Simulation summary

According to r²SCAN+rVV10 in VASP, a single S adatom on the Al(111) surface (remark: this method missed its lab check on barriers) has a hopping diffusion barrier in the easiest direction of 0.524 eV.

At the DFT (PBEsol) level, a single Mg adatom on Ag(100) (remark: the same calculation in r2SCAN+rVV10 missed its lab check on barriers) shows a hopping diffusion barrier in the easiest direction of 0.392 eV and a barrier for exchange with a surface atom of 0.639 eV.